Calculated properties

PBEsol run on BaSrTi2O6 [Pmm2], -0.5% biaxial strain in the (100) plane (remark: doubtful: the cells may differ in a second way, such as a distortion that only some of them made, so their differences needn't come from the stated change) finished: energy relative to the unstrained cell = -0.039 meV/atom, mean in-plane stress, positive in tension = -0.573 GPa
rigid-ion Morse (force field) run on CoNiO2 [P2/m], +0.8% biaxial strain in the (100) plane (remark: doubtful) finished: energy relative to the unstrained cell = 1.307 meV/atom, mean in-plane stress, positive in tension = 2.765 GPa
PET-OMat-S (machine-learned potential) run on Ti [Fm-3m], -3% biaxial strain in the (110) plane finished: energy relative to the unstrained cell = 16.88 meV/atom, mean in-plane stress, positive in tension = -5.478 GPa
r²SCAN run on stannite Cu₂CdGeSe₄, (110) biaxial strain, ε = -0.75% finished: energy relative to the unstrained cell = 1.020 meV/atom, mean in-plane stress, positive in tension = -0.854 GPa
Tersoff (force field) run on ordered Ge₀.₂₅Si₀.₇₅ [P6̄m2, hexagonal], (112̄0) biaxial strain, ε = +1.5% finished: energy relative to the unstrained cell = 5.318 meV/atom, mean in-plane stress, positive in tension = 2.695 GPa
PBE+D3 run on cuprite Cu₂O, under uniaxial strain of -3% in the [111] direction finished: energy relative to the unstrained cell = 0.351 meV/atom, uniaxial stress, positive in tension = -0.249 GPa
rev-vdW-DF2 run on ordered GeS₀.₁₂₅Se₀.₈₇₅ [Cm, monoclinic], +2.4% (001) biaxial strain, out-of-plane dimension fixed finished: energy relative to the unstrained cell = 7.493 meV/atom, mean in-plane stress, positive in tension = 2.057 GPa
SevenNet-l3i5 (machine-learned potential) run on Hf5C2N3 [R-3m], -3% biaxial strain in the (0001) plane finished: energy relative to the unstrained cell = 33.43 meV/atom, mean in-plane stress, positive in tension = -15.16 GPa